Task: estimate the HSE06 result for an O vacancy near the interface of Al2O3 on In-terminated InP(001) (4.6 Å into the amorphous Al2O3 from interface 1, the upper cation-terminated (001) face of InP against Al2O3, at a site bonded to 3 Al) (remark: one site in one model; shallow levels aren't counted; a charge may be bound only by the small cell; a lower structure may be missing).
Answer: stable charge across the gap of InP 2 e